DFT results

compound, system, method, remark, initial-state contribution to the O 1s binding energy shift from the average over O atoms in the defect-free film [eV], "O 1s binding energy shift in the initial-state approximation, relative to the same atom without the defect [eV]"
amorphous oxide of In and Ga in the atomic ratio 1:1, "O atom (bonded to 2 In and 1 Ga; 3.28 Å from the defect) at interstitial H (charge -1; as H on metal; nearest metals Ga at 1.8 Å, In at 2.0 Å, In at 2.7 Å, In at 3.1 Å and In at 3.4 Å)", DFT (r2SCAN), "not checked against measurements; a learned potential made the glass; usually not the lowest form at this charge; includes a lasting rearrangement of the glass; without the cell's charged background, about 0.2 eV higher per unit of positive charge; with the core hole its sign may differ", 0.15, 0.06